Calculated properties

## C$_4$H$_8$CuN$_4$O$_8$ [C2/c, #15], (110) surface, top layer 2 H, then O, from the bulk band edges
hybrid DFT (HSE06) results
electron affinity χ: 3.18 eV

## Sr2SnSbAs [P21/m], (001) surface, ending in SrSb over Sn, from the bulk band edges
r2SCAN+rVV10 results
ionisation energy: 3.56 eV

## ZnPdF$_6$ [R-3, #148], (10-11) surface, top layer a half layer of Zn, then F
DFT (r2SCAN) results
surface energy per unit area: 0.72 J/m^2

## β-strontium carbodiimide, strontium-site vacancy (V$_{\mathrm{Sr}}$)
r2SCAN with HSE06 band edges results
remark: further charges may be stable
(−1/−2) thermodynamic transition level above the valence band edge: 1.83 eV
(−1/−2) thermodynamic transition level below the conduction band edge: 2.55 eV

## Y$_4$CrOS$_6$ [Pmn2$_1$, #31], (110) surface, top layer a half layer of Cr, then 2 S
DFT (r2SCAN) results
local moment on the chromium atoms nearest the surface: 3.34 μ_B

## LaMg$_2$Al$_9$ [R-3m, #166], (01-12) surface, top layer 3 Al, then Mg
DFT (r2SCAN) results
average surface stress (f$_{xx}$ + f$_{yy}$)/2 (positive in tension): 0.8 N/m

## Ba$_2$Mg$_{12}$Al$_5$ [R-3m, #166], neutral barium-site vacancy (V$_{\mathrm{Ba}}$), Ba-rich
DFT (r2SCAN) results
ΔE$_f$: 2.81 eV

## CaZnSi$_3$O$_8$ [P-1, #2], neutral calcium-site vacancy (V$_{\mathrm{Ca}}$), Ca-rich
DFT (r2SCAN) results
ΔE$_f$: 11.24 eV

## KSmP$_4$O$_{12}$ [C2/c, #15], (010) surface, top layer 2 O, then 2 O, from the bulk band edges
hybrid DFT (HSE06) results
remark: 4f levels left out
electron affinity χ: 1.31 eV

## MAB phase manganese aluminium boride [Cmmm, #65], neutral manganese-site vacancy (V$_{\mathrm{Mn}}$), Mn-rich
DFT (r2SCAN) results
ΔE$_f$: 1.91 eV

## BaCaVO(PO$_4$)$_2$ [P2$_1$/c, #14], (100) surface, top layer a half layer of O, then a half layer of O and O
r2SCAN+U results
shift of the outer O atoms toward the vacuum, relative to the slab midplane: -0.32 angstrom

## WC-type MoN [P-6m2], dilute Co solute
DFT (r2SCAN) results
remark: it replaces Mo; with a chemical potential of 0.0 eV for the replaced atom
E$_{sol}$ relative to the pure solute element: 0.49 eV

## Cd$_2$SnGeP$_4$ [I-4, #82], erbium incorporated on the cadmium sublattice (Er$_{\mathrm{Cd}}$), site 2c at 0 0.5 0.25
r2SCAN with HSE06 band edges results
remark: 4f levels left out
(+1/0) thermodynamic transition level above the valence band edge: 1.39 eV
(+1/0) thermodynamic transition level below the conduction band edge: 0.01 eV

## cadmium pyroborate [P-1, #2], silicon incorporated on the boron sublattice (Si$_{\mathrm{B}}$), site 2i at 0.33 0.33 0.66
r2SCAN with HSE06 band edges results
(+1/−1) thermodynamic transition level above the valence band edge: 3.97 eV
(+1/−1) thermodynamic transition level below the conduction band edge: 0.39 eV

## CuAuGa$_2$O$_4$ [P-6m2, #187], (10-10) surface, top layer AuO$_2$, then 2 Ga, from the bulk band edges
hybrid DFT (HSE06) results
ionisation energy: 5.57 eV

## Ta3Zn2N [P4132], (110) surface, ending in 2 Ta over 2 Zn
DFT (r2SCAN) results
surface energy per unit area: 2.57 J/m^2

## disilver dimolybdate [P-1, #2], strontium incorporated on the silver sublattice (Sr$_{\mathrm{Ag}}$), site 2i at 0.23 0.73 0.54
r2SCAN with HSE06 band edges results
remark: further charges may be stable
zero-phonon line for hole capture in charge state 0: 2.52 eV
d$_{FC}$ (hole capture, initial charge state 0): 0.57 eV
mean phonon energy E$_{ph}$ for capture of a hole by the 0 charge state: 73 meV
classical energy barrier for hole capture by multiphonon emission at charge 0: 1.68 eV
luminescence band maximum for radiative capture of a hole by the defect with charge 0: 1.95 eV
PL FWHM (300 K, hole capture, initial charge 0): 0.51 eV

## Ta$_4$N$_5$ [I4/m, #87], nitrogen vacancy migration, path: the easiest
r2SCAN on a learned potential's paths results
migration energy: 3.54 eV

## Cu2InAlS4 [I-42m], Sn on In's site, in the growth that favours it most
r2SCAN with HSE06 band edges results
formation energy with the Fermi level at midgap: 0.63 eV

## AgC$_5$O$_3$NH$_4$S [C2, #5], (101) surface, top layer O, then H
r2SCAN+rVV10 results
surface energy per unit area: 0.23 J/m^2

## AgBS$_2$ [I-42d, #122], (102) surface, top layer S, then Ag$_2$B$_2$S$_2$
DFT (r2SCAN) results
shift of the outer S atoms toward the vacuum, relative to the slab midplane: 0.26 angstrom

## m-hafnium dioxide, strontium incorporated on the hafnium sublattice neighboring an oxygen-site vacancy (Sr$_{\mathrm{Hf}}$–V$_{\mathrm{O}}$)
DFT (r2SCAN) results
metastable (+1/0) thermodynamic transition level above the valence band edge: -0.09 eV

## β-gallia, fluorine incorporated on the oxygen sublattice neighboring sulfur incorporated on the oxygen sublattice (F$_{\mathrm{O}}$–S$_{\mathrm{O}}$)
hybrid DFT (HSE06) results
total magnetic moment in charge state +3: 0 μ_B
total magnetic moment in charge state +1: 0 μ_B

## aluminium nitride, molybdenum interstitial migration, charge state +2, unpaired electrons: 2
hybrid DFT (HSE06) results
E$_{mig}$ within the (0 0 1) plane: 2.30 eV